[r²SCAN] rhombohedral CuAu6In3 (R-3): plasma frequency = 5.57 eV, rms Fermi velocity = 8.48 ×10⁵ m/s, resistivity times mean free path = 14.1 ×10⁻¹⁶ Ω m², lowest plasma frequency = 5.43 eV, highest plasma frequency = 5.85 eV, resistivity times mean free path along best axis = 12.8 ×10⁻¹⁶ Ω m²
[r²SCAN] tetragonal YCoRuP2 (I-4m2): plasma frequency = 3.95 eV, rms Fermi velocity = 4.59 ×10⁵ m/s, resistivity times mean free path = 15.4 ×10⁻¹⁶ Ω m², lowest plasma frequency = 3.43 eV, highest plasma frequency = 4.82 eV, resistivity times mean free path along best axis = 11.6 ×10⁻¹⁶ Ω m²
[r²SCAN] Cr3PdN (P-4m2): plasma frequency = 2.11 eV, rms Fermi velocity = 1.86 ×10⁵ m/s, resistivity times mean free path = 22.4 ×10⁻¹⁶ Ω m², lowest plasma frequency = 1.49 eV, highest plasma frequency = 2.37 eV, resistivity times mean free path along best axis = 18.9 ×10⁻¹⁶ Ω m²
[r²SCAN] tetragonal RhAu8 (I4/mmm): plasma frequency = 5.74 eV, rms Fermi velocity = 6.55 ×10⁵ m/s, resistivity times mean free path = 10.8 ×10⁻¹⁶ Ω m², lowest plasma frequency = 5.50 eV, highest plasma frequency = 5.85 eV, resistivity times mean free path along best axis = 10.6 ×10⁻¹⁶ Ω m²
[r²SCAN] Ni4Sn (Imma): plasma frequency = 3.97 eV, rms Fermi velocity = 2.86 ×10⁵ m/s, resistivity times mean free path = 11.2 ×10⁻¹⁶ Ω m², lowest plasma frequency = 3.74 eV, highest plasma frequency = 4.26 eV, resistivity times mean free path along best axis = 9.19 ×10⁻¹⁶ Ω m²
[r²SCAN] NbFeB3 (Cmcm): plasma frequency = 3.19 eV, rms Fermi velocity = 3.33 ×10⁵ m/s, resistivity times mean free path = 17.4 ×10⁻¹⁶ Ω m², lowest plasma frequency = 2.68 eV, highest plasma frequency = 3.86 eV, resistivity times mean free path along best axis = 12.4 ×10⁻¹⁶ Ω m²
[r²SCAN] orthorhombic YRuGa2 (Pnma): plasma frequency = 1.83 eV, rms Fermi velocity = 2.59 ×10⁵ m/s, resistivity times mean free path = 42.3 ×10⁻¹⁶ Ω m², lowest plasma frequency = 1.20 eV, highest plasma frequency = 2.66 eV, resistivity times mean free path along best axis = 20.8 ×10⁻¹⁶ Ω m²
[r²SCAN] tetragonal Ru5AlGe4 (P4/mmm): plasma frequency = 5.79 eV, rms Fermi velocity = 9.08 ×10⁵ m/s, resistivity times mean free path = 13.7 ×10⁻¹⁶ Ω m², lowest plasma frequency = 4.70 eV, highest plasma frequency = 6.27 eV, resistivity times mean free path along best axis = 11.9 ×10⁻¹⁶ Ω m²
[r²SCAN] orthorhombic ScVRu (Cmcm): plasma frequency = 3.27 eV, rms Fermi velocity = 3.22 ×10⁵ m/s, resistivity times mean free path = 15.9 ×10⁻¹⁶ Ω m², lowest plasma frequency = 2.51 eV, highest plasma frequency = 3.89 eV, resistivity times mean free path along best axis = 10.4 ×10⁻¹⁶ Ω m²
[r²SCAN] hexagonal ScTiCo (P-62m): plasma frequency = 2.87 eV, rms Fermi velocity = 2.12 ×10⁵ m/s, resistivity times mean free path = 14.1 ×10⁻¹⁶ Ω m², lowest plasma frequency = 2.26 eV, highest plasma frequency = 3.80 eV, resistivity times mean free path along best axis = 7.73 ×10⁻¹⁶ Ω m²
[r²SCAN] tetragonal ScMg2Cu3 (P4/mmm): plasma frequency = 5.85 eV, rms Fermi velocity = 6.99 ×10⁵ m/s, resistivity times mean free path = 10.8 ×10⁻¹⁶ Ω m², lowest plasma frequency = 5.47 eV, highest plasma frequency = 6.02 eV, resistivity times mean free path along best axis = 10.5 ×10⁻¹⁶ Ω m²
[r²SCAN] Sr2Ni3PtSn4 (P-4m2): plasma frequency = 4.46 eV, rms Fermi velocity = 5.70 ×10⁵ m/s, resistivity times mean free path = 14.4 ×10⁻¹⁶ Ω m², lowest plasma frequency = 3.12 eV, highest plasma frequency = 5.00 eV, resistivity times mean free path along best axis = 11.1 ×10⁻¹⁶ Ω m²
[r²SCAN] orthorhombic BaCuAmS3 (Cmcm): plasma frequency = 1.35 eV, rms Fermi velocity = 1.98 ×10⁵ m/s, resistivity times mean free path = 58.0 ×10⁻¹⁶ Ω m², lowest plasma frequency = 0.43 eV, highest plasma frequency = 1.95 eV, resistivity times mean free path along best axis = 28.9 ×10⁻¹⁶ Ω m²
[r²SCAN] LuV2Al20 (Fd-3m): plasma frequency = 2.67 eV, rms Fermi velocity = 3.66 ×10⁵ m/s, resistivity times mean free path = 28.3 ×10⁻¹⁶ Ω m²
[r²SCAN] tetragonal La2NiRh3Ge4 (P-4m2): plasma frequency = 3.92 eV, rms Fermi velocity = 4.30 ×10⁵ m/s, resistivity times mean free path = 14.6 ×10⁻¹⁶ Ω m², lowest plasma frequency = 2.07 eV, highest plasma frequency = 4.57 eV, resistivity times mean free path along best axis = 10.8 ×10⁻¹⁶ Ω m²
[r²SCAN] tetragonal MoNi9Si2 (P4/mmm): plasma frequency = 2.53 eV, rms Fermi velocity = 1.99 ×10⁵ m/s, resistivity times mean free path = 16.6 ×10⁻¹⁶ Ω m², lowest plasma frequency = 1.54 eV, highest plasma frequency = 2.91 eV, resistivity times mean free path along best axis = 12.9 ×10⁻¹⁶ Ω m²